Computed values

At the WC level, the (10-10) surface of BaTlSb [No. 186] (8.4 Å slab) shows a calculated smallest direct gap of 0.573 eV.